{"compound": "CaFAt", "space_group": "P4/nmm", "system": "sheet, 3 layers", "method": "HSE06+D3", "cleavage energy [J/m²]": 0.2}
{"compound": "tetragonal HfMnRhTi", "space_group": "P4mm", "system": "(110) surface, thickness t = 8.7 Å", "method": "DFT-PBEsol", "magnetic moment per atom [Bohr magnetons per atom]": 0.2}
{"compound": "rhombohedral Al7La3Mg2", "space_group": "R-3m", "system": "zinc-on-aluminum substitution (7-fold site), 1/28 substitution", "method": "DFT-r2SCAN", "energy of substitution [eV]": 0.0}
{"compound": "Ti2Co3Al2", "space_group": "R3m", "system": "(11-20) surface, 4.1 Å film", "method": "DFT-r2SCAN", "remark": "doubtful", "specific surface energy [J/m²]": 1.8}